{"compound": "BaUHfS₆", "space_group": "P3̄1c", "method": "r²SCAN shifted to the HSE06 gap + spin-orbit coupling", "calculated onset–gap separation (E_onset − E_gap) [eV]": 0.17, "energy at which direct absorption first reaches 10 per micrometre [eV]": 2.73, "direct contribution to the absorption coefficient at 589 nm [per μm]": 0.32, "ideal solar cell efficiency for a 0.5 μm thick absorber with direct absorption only [%]": 17.8}
{"compound": "BeZnGe₂As₄", "space_group": "I4̄", "method": "GW (G0W0 from r²SCAN)", "calculated minimum vertical gap between the valence and conduction bands [eV]": 1.70, "quasiparticle weight at the valence band maximum": 0.78, "Z factor at the conduction band edge": 0.78, "calculated electronic band gap Eg with SOC included [eV]": 1.36, "calculated minimum vertical band gap in the presence of SOC [eV]": 1.60}
{"compound": "La3Pd7As4", "space_group": "C2/m", "method": "r2SCAN meta-GGA", "mean La Bader volume [Å3]": 20.7, "mean Pd Bader volume [Å3]": 18.6, "mean As Bader volume [Å3]": 20.4}
{"compound": "Na₃Mg₂MoO₆", "space_group": "C2/m", "method": "HSE06 hybrid DFT", "size of the largest magnetic moment inside any molybdenum atomic sphere [μ_B]": 0.53}
{"compound": "Y₃Co₄Ge₄", "space_group": "Immm", "method": "r2SCAN meta-GGA", "ωp [eV]": 2.80, "rms band velocity at the Fermi level [×10⁵ m/s]": 2.88, "ρλ [×10⁻¹⁶ Ω m²]": 19.8, "minimum unscreened plasma frequency [eV]": 2.11, "largest principal value of ωp [eV]": 3.09, "ρλ product along the best axis [×10⁻¹⁶ Ω m²]": 15.9}
{"compound": "Cs₃MnBr₇", "space_group": "P4/mbm", "method": "r²SCAN+U+rVV10", "number of electrons in occupied 5p states per Cs atom": 6.0, "occupied Cs 5p band centre relative to the VBM [eV]": -6.70, "number of electrons in occupied 3d states per Mn atom": 5.2, "occupied Mn 3d band centre relative to the VBM [eV]": -4.11, "number of electrons in occupied 4p states per Br atom": 5.5, "occupied Br 4p band centre relative to the VBM [eV]": -1.41}
{"compound": "Th₂CBr₃", "space_group": "C2/m", "method": "r²SCAN+rVV10 shifted to the HSE06 gap", "calculated onset–gap separation (E_onset − E_gap) [eV]": 0.52, "energy at which direct absorption first reaches 10 per micrometre [eV]": 1.43, "direct contribution to the absorption coefficient at 589 nm [per μm]": 13, "ideal solar cell efficiency for a 0.5 μm thick absorber with direct absorption only [%]": 4.1}
{"compound": "BaAg₅Al₂", "space_group": "Immm", "method": "r2SCAN meta-GGA", "reflectivity (450 nm) [%]": 63, "reflectivity (550 nm) [%]": 77, "reflectivity (633 nm) [%]": 81, "reflectivity (650 nm) [%]": 81}
{"compound": "Rb₂SiOS₂", "space_group": "C2/m", "method": "r²SCAN+rVV10", "average electron effective mass [m₀]": 0.40}
{"compound": "MgTiAu₄", "space_group": "P4/mmm", "method": "r2SCAN meta-GGA", "remark": "metallic, and in good metals electrons carry most of the heat", "ratio of bulk to shear moduli (K/G)": 3.32, "longitudinal sound velocity vL [km s⁻¹]": 3.65, "shear-wave speed cs [km s⁻¹]": 1.69, "mean sound velocity vm [km s⁻¹]": 1.90, "Debye temperature θD [K]": 219, "glass limit of κ_lat [W m⁻¹ K⁻¹]": 0.59}
{"compound": "Sc₅ZnGa₃", "space_group": "P6₃/mcm", "method": "r2SCAN meta-GGA", "formation energy per atom [eV/atom]": -0.57}
{"compound": "Ni2Zn3", "space_group": "R-3m", "method": "r2SCAN meta-GGA", "first-neighbor distance r(Ni–Zn) [Å]": 2.45}